[HSE06 ΔSCF on r2SCAN geometries] non-crystalline InGaZnO4, Zn atom (neighbours O at 1.89, 1.95 and 2.04 Å; H at 1.74 Å; nearest metal Ga at 3.02 Å; 1.74 Å from the defect) at an O vacancy holding one H (charge -1; as H on metal; the missing O was bonded to 1 In and 2 Zn; nearest metals Zn at 1.9 Å, In at 2.2 Å, Zn at 2.4 Å, Ga at 3.0 Å and Zn at 3.5 Å) (remark: not checked against measurements; a learned potential made the glass; metals trap two of the electrons, and in HSE06 such forms are almost never as stable as charge +1; without the cell's charged background, about 0.2 eV higher per unit of positive charge): core-level Zn 2p binding-energy shift (relative to its element's mean in the defect-free film) = 0.22 eV
[HSE06 ΔSCF on r2SCAN geometries] amorphous In-Ga-Zn oxide (In:Ga:Zn = 3:1:2), Zn atom (neighbours O at 1.90, 1.91 and 2.04 Å; H at 1.68 Å; nearest metal Zn at 2.92 Å; 1.68 Å from the defect) at an O vacancy holding one H (charge -1; as H on metal; the missing O was bonded to 3 In and 1 Zn; nearest metals Zn at 1.7 Å, In at 2.1 Å, In at 2.4 Å, In at 2.5 Å and In at 3.5 Å) (remark: not checked against measurements; a learned potential made the glass; it may ionize in a larger cell; metals trap two of the electrons, and in HSE06 such forms are almost never as stable as charge +1; without the cell's charged background, about 0.2 eV higher per unit of positive charge): core-level Zn 2p binding-energy shift (relative to its element's mean in the defect-free film) = 0.21 eV
[r2SCAN ΔSCF] amorphous ternary oxide containing indium and zinc in a mole ratio of 1 to 1, Zn atom (neighbours O at 1.96, 1.97 and 2.01 Å; H at 1.75 Å; nearest metal Zn at 2.74 Å; 1.75 Å from the defect) at an O vacancy holding one H (charge +1; as H on metal; the missing O was bonded to 1 In and 3 Zn; nearest metals Zn at 1.9 Å, Zn at 2.0 Å, Zn at 2.2 Å, In at 2.4 Å and Zn at 3.0 Å) (remark: not checked against measurements; a learned potential made the glass; without the cell's charged background, about 0.2 eV higher per unit of positive charge): core-level Zn 2p binding-energy shift (relative to its element's mean in the defect-free film) = 0.46 eV
[r2SCAN ΔSCF] In-Ga-Zn oxide (amorphous, 1:1:2 metal atomic ratio), Zn atom (neighbours O at 1.90, 1.92, 2.02 and 2.15 Å; nearest metal Zn at 2.92 Å; 2.46 Å from the defect) at interstitial H (charge +1; as a hydroxyl; nearest metals Zn at 2.3 Å, Zn at 2.5 Å, Ga at 2.5 Å, In at 2.9 Å and Ga at 3.0 Å) (remark: not checked against measurements; a learned potential made the glass; without the cell's charged background, about 0.2 eV higher per unit of positive charge): core-level Zn 2p binding-energy shift (relative to its element's mean in the defect-free film) = 0.34 eV
[r2SCAN ΔSCF] In-Ga-Zn oxide (amorphous, 2:1:1 metal atomic ratio), Zn atom (with a share of the trapped electrons; neighbours O at 1.88 and 2.03 Å; H at 1.76 Å; nearest metal In at 2.68 Å; 1.47 Å from the defect) at an O vacancy holding one H (charge -1; as H on metal; the missing O was bonded to 2 In and 2 Zn; nearest metals Zn at 1.5 Å, In at 2.1 Å, In at 2.2 Å, Zn at 2.4 Å and In at 3.4 Å) (remark: not checked against measurements; a learned potential made the glass; it may ionize in a larger cell; metals trap two of the electrons, and in HSE06 such forms are almost never as stable as charge +1; without the cell's charged background, about 0.2 eV higher per unit of positive charge): core-level Zn 2p binding-energy shift (relative to its element's mean in the defect-free film) = 0.26 eV